Formula & System & Functional & Remark & Ground-state Bader charge of O [e] & O Bader charge (core-hole state, incl. hole charge) [e] & Screening electrons gained by the adsorbate with the core hole (Bader count, which overstates charge transfer) \\
\hline
($\bar{1}$11)-oriented monoclinic HfO$_{2}$ after surface hydroxylation (2.3 × 10¹⁴ terminal and 2.3 × 10¹⁴ bridging OH groups/cm²) & O atom (in H2O2Zr; bonded to H and Zr) of the adsorbed product of the step O-H* + O-Zr(OH)3* → (O)2Zr(OH)2* + H2O (earlier: ZrCl4 binds at O-H and loses Cl as HCl, then H2O replaces the grafted group's Cl with OH, releasing HCl (three times)), surface coverage 0.76 nm⁻² & r2SCAN on r2SCAN+rVV10 geometries & the product may have lower forms & -1.29 & -0.80 & 0.27 \\